Within rev-vdW-DF2, an ordered monolayer of the carboxylic acid C13H26O2 (R-COOH → RCOO* + ½ H2, R = dodecyl) on bare CoSi2(111), ending in a Si-Co-Si trilayer (areal density 4.1 nm⁻², 2-molecule supercell) (remark: not checked against measurements) is found to have a grafting energy per molecule from the vapour onto the ungrafted surface (favourable when negative) of -2.17 eV, an energy change per unit area on reaction of the gas with the uncoated surface (negative if energy is released) of -8.9 eV/nm² and a bare-substrate work function of 5.32 eV.

Within rev-vdW-DF2, an ordered monolayer of the phosphonic acid C6H7O3P (R-PO(OH)2 → RPO3H* + ½ H2, R = phenyl) on clean iridium (111) surface (areal density 5.24 nm⁻², 2-molecule supercell) (remark: not checked against measurements; a thicker slab probably binds a little more strongly) is found to have a grafting energy per molecule from the vapour onto the ungrafted surface (favourable when negative) of -1.55 eV and an energy change per unit area on reaction of the gas with the uncoated surface (negative if energy is released) of -8.1 eV/nm².